Computed values

PET-OMat-S (machine-learned potential) run on CoCuP (F-43m, cubic) finished: frequency of the lowest Γ-point optical mode (negative values denote imaginary frequencies) = 216.5 1/cm
PET-OMAD-S (machine-learned potential) run on HgMg4S2Te3 (R3m, rhombohedral) finished: C44 = 10.47 GPa, Poisson's ratio νH in the Hill approximation = 0.367, longitudinal wave speed cL in a polycrystal = 3.678 km s⁻¹, vt (polycrystal) = 1.687 km s⁻¹, θD^el = 184.2 K
Stillinger-Weber (force field) run on Hg6TeS5 (P31m) finished: volume per atom = 26.4 Å3/atom
SCAN+rVV10 run on KMnCl3 (Pm-3m), -3% biaxial strain in the (111) plane finished: largest atomic spin magnetic moment = 4.448 μB; vs measured: unstrained KMnCl3 (α, Pnma): ordered moment 4.6 μB (for Mn)
PBEsol run on Ti2FeIr2PdZnGa (I2_12_12_1, orthorhombic), under uniaxial strain of -2.4% in the [100] direction finished: distance from Zn to its farthest first-shell neighbor = 3.424 Å, average lateral strain = 0.842 %
DD-r²SCANH run on Hg3SiS2F6 (P-3m1) finished: computed band-gap energy = 5.44 eV
SOGGA11 run on Ga4Al3N7 (R3m) finished: computed band-gap energy = 2.34 eV
r2SCAN run on Mg5PdIn2 (I4/mmm, tetragonal), (001) plane strained biaxially by +1% finished: length of lattice vector a = 6.269 Å, unit cell dimension c = 8.281 Å, crystallographic density Dx = 4.670 g/cm^3, average nearest-neighbor distance = 3.033 Å, smallest first-neighbour distance of magnesium = 3.033 Å, distance from Mg to its farthest first-shell neighbor = 3.134 Å
PET-OMat-S (machine-learned potential) run on Mo4Co3Ir (Pmm2) finished: volume per atom = 13.5 Å3/atom
HSE06 run on In7Te (Fm-3m), +1.6% uniaxial strain along [111] finished: volume per atom = 28.3 Å3/atom
r2SCAN run on Ba2ScAl3O8 (P3, trigonal) finished: computed lowest direct bandgap = 4.392 eV
PBEsol+DMFT run on YFe2Sn2 (I4/mmm, tetragonal) finished: highest long-lived on-site d-electron moment in the paramagnetic (PM) phase = 2.169 μB, maximum short-time (τ = 0) d-shell moment = 2.519 μB